DFT results

## ordered inverse spinel zinc orthostannate (P4122), Mg on the Sn site
DD-RSH-CAM results
minimum Mg–O interatomic distance in charge state +2: 1.91 angstrom
off-center distance of the Mg dopant, charge state +2: 0.54 angstrom
minimum Mg–O interatomic distance in charge state +1: 1.96 angstrom
off-center distance of the Mg dopant, charge state +1: 0.32 angstrom
minimum Mg–O interatomic distance in charge state 0: 2.00 angstrom
off-center distance of the Mg dopant, charge state 0: 0.24 angstrom